Computed values

When a neutral vacancy on the Te sublattice (VTe) (site 2 of 4) in HfSnS2Te2 in P3m1 (36-atom cell) is calculated with HSE06+D3(BJ), the electronic DOS in a window of about ±0.4 eV centered on the Fermi energy is 0.306 states/eV per atom.
We ran hybrid DFT (HSE06) on Ta3Co2Cu in P4/mmm and found that its electronic DOS in a window of about ±0.4 eV centered on the Fermi energy is 0.705 states/eV per atom.
When NbW2MoTe8 in P3m1 is calculated with hybrid DFT (HSE06), the electronic DOS in a window of about ±0.4 eV centered on the Fermi energy is 0.239 states/eV per atom.
We ran r²SCAN+SOC on Pd7SnP2Te2 in I4/mmm and found that its electronic DOS in a window of about ±0.4 eV centered on the Fermi energy is 0.384 states/eV per atom.
We ran vdW-DF on a neutral vacancy on the Zn sublattice (VZn) in Y4ZnSe3 in I4/mmm (32-atom cell) and found that its electronic DOS in a window of about ±0.4 eV centered on the Fermi energy is 0.490 states/eV per atom.
We ran r²SCAN+SOC on a neutral vacancy on the Al sublattice (VAl) in Sc2Ga8Al in P4/mmm (44-atom cell) and found that its electronic DOS in a window of about ±0.4 eV centered on the Fermi energy is 0.327 states/eV per atom.
We ran rMS-RPBEl on TaNbN2 in P321 and found that its electronic DOS in a window of about ±0.4 eV centered on the Fermi energy is 0.127 states/eV per atom.
When substitutional Pt on the Fe site (PtFe) in ZrFeCo4 in F-43m (1 in 4) is calculated with MS-PBEl, the electronic DOS in a window of about ±0.4 eV centered on the Fermi energy is 0.881 states/eV per atom, the spin polarisation in the vicinity of the Fermi level is -55.80 %, the M_tot per cell is 30.88 μ_B and the maximum site-projected spin moment is 3.048 μ_B.
When substitutional Ag on the Pd site (AgPd) (next to 6 Cd and 3 Gd) in GdPdCd in P31m (1 in 9) is calculated with DFT (r2SCAN), the electronic DOS in a window of about ±0.4 eV centered on the Fermi energy is 0.630 states/eV per atom, the spin polarisation in the vicinity of the Fermi level is 7.75 %, the M_tot per cell is 67.21 μ_B and the maximum site-projected spin moment is 6.901 μ_B.
When a neutral Ge-on-Sc antisite (GeSc) in Sc2HfPd3Ge3 in Amm2 (36-atom cell) is calculated with BLYP, the electronic DOS in a window of about ±0.4 eV centered on the Fermi energy is 0.508 states/eV per atom.
We ran DFT-PBEsol on Fe4CoGa in Cm and found that its electronic DOS in a window of about ±0.4 eV centered on the Fermi energy is 0.747 states/eV per atom, its spin polarisation in the vicinity of the Fermi level is -20.11 % and its maximum site-projected spin moment is 2.385 μ_B.
We ran hybrid DFT (HSE06) on Tl substituting for Al (site 2 of 3) in Y2MnPt3Al4 in C222 (1 in 12) and found that its electronic DOS in a window of about ±0.4 eV centered on the Fermi energy is 0.472 states/eV per atom, its spin polarisation in the vicinity of the Fermi level is -2.67 %, its M_tot per cell is 11.24 μ_B and its maximum site-projected spin moment is 4.154 μ_B.
When Si substituting for C in Nb2C in P-3m1 (1 in 9) is calculated with hybrid DFT (HSE06), the electronic DOS in a window of about ±0.4 eV centered on the Fermi energy is 0.345 states/eV per atom.
When substitutional Ge on the As site (GeAs) (5-fold site) in Sr2Pd4PAs3 in P-4m2 (1 in 12) is calculated with vdW-DF2, the electronic DOS in a window of about ±0.4 eV centered on the Fermi energy is 0.547 states/eV per atom.
We ran DFT-PBEsol on substitutional Au on the Mg site (AuMg) in MgYAl4 in P-3m1 (1 in 6) and found that its electronic DOS in a window of about ±0.4 eV centered on the Fermi energy is 0.445 states/eV per atom.
When a neutral Al vacancy (9-fold site) in Ca3Al4Sn2 in P31m (54-atom cell) is calculated with r²SCAN+D3(BJ)-ATM, the electronic DOS in a window of about ±0.4 eV centered on the Fermi energy is 0.360 states/eV per atom.
When a neutral Sb self-interstitial (Sb_{i}) in Zr10CrSb4As in C2 (32-atom cell) is calculated with r²SCAN+SOC, the electronic DOS in a window of about ±0.4 eV centered on the Fermi energy is 0.694 states/eV per atom.
When Fe2RhPd9 in P4/mmm is calculated with DFT (r2SCAN), the electronic DOS in a window of about ±0.4 eV centered on the Fermi energy is 0.877 states/eV per atom, the spin polarisation in the vicinity of the Fermi level is -49.22 % and the maximum site-projected spin moment is 3.593 μ_B.
When a neutral vacancy on the Y sublattice (VY) in MgY2ScC in P4/mmm (30-atom cell) is calculated with hybrid DFT (HSE06), the electronic DOS in a window of about ±0.4 eV centered on the Fermi energy is 0.695 states/eV per atom.
We ran MS-B86bl on a neutral vacancy on the Rh sublattice (VRh) (site 1 of 2) in Sc4FeRh3 in I4/mmm (32-atom cell) and found that its electronic DOS in a window of about ±0.4 eV centered on the Fermi energy is 0.484 states/eV per atom.
When substitutional Au on the Pd site (AuPd) (site 1 of 4) in Pd13Al9 in P-3m1 (1 in 26) is calculated with SCAN+rVV10, the electronic DOS in a window of about ±0.4 eV centered on the Fermi energy is 0.289 states/eV per atom.
When Mn2Ni2Co in Cm is calculated with BEEF-vdW, the electronic DOS in a window of about ±0.4 eV centered on the Fermi energy is 1.394 states/eV per atom, the spin polarisation in the vicinity of the Fermi level is -26.51 % and the maximum site-projected spin moment is 1.410 μ_B.
When Mo3ReS6Te2 in Pmm2 is calculated with r²SCAN+rVV10, the electronic DOS in a window of about ±0.4 eV centered on the Fermi energy is 0.253 states/eV per atom.
We ran r²SCAN+D3(BJ) on substitutional Bi on the Te site (BiTe) (next to 3 Ag and 1 Te) in Ag2Te2S in P-1 (1 in 12) and found that its electronic DOS in a window of about ±0.4 eV centered on the Fermi energy is 0.362 states/eV per atom.